First-principles data

With r2SCAN+rVV10, we obtain for PuCl4F (I4/m) a shear modulus of 11.0 GPa, a Young's modulus of 27.0 GPa, a Poisson ratio of 0.23, a density of 4.20 g/cm³, a hydrostatic bulk modulus of 10.4 GPa and a universal anisotropy index of 6.0.
Calculations on Rh4SiAs3 (Pm) with DFT (r2SCAN) yield a nearest neighbours (Rh–Si) of 2.36 Å and a nearest neighbours (Rh–As) of 2.43 Å.
With DFT (r2SCAN), we obtain for SrAuIn4 (Pmma) a mean Bader basin volume (Sr) of 20.8 Å³, a mean Bader basin volume (Au) of 27.7 Å³ and a mean Bader basin volume (In) of 27.3 Å³.
With r2SCAN with spin–orbit coupling, we obtain for Fr2KNbTe4 (I-42m) a valence split off energy of 0.39 eV, a valence spin splitting of 1 meV, a valence spin splitting coefficient α of 0.06 eV Å, a conduction spin splitting of 1 meV and a conduction spin splitting coefficient α of 0.05 eV Å.